Computed values

amorphous InGaZnO4 of low density (4.75 g/cm³), O atom (neighbours Zn at 1.83 Å (which has 3 O), Ga at 1.88 Å (4 O), In at 2.08 Å (4 O); 3.21 Å from the defect) at an O vacancy (charge +2; the missing O was bonded to 2 In and 1 Zn; nearest metals Zn at 2.4 Å, Zn at 2.8 Å, In at 2.9 Å, Ga at 3.9 Å and Zn at 4.0 Å) / r²SCAN (remark: such values missed their lab check; a learned potential made the glass; includes a lasting rearrangement of the glass) / ¹⁷O quadrupolar coupling constant C_Q 4.87 MHz / η (EFG) 0.17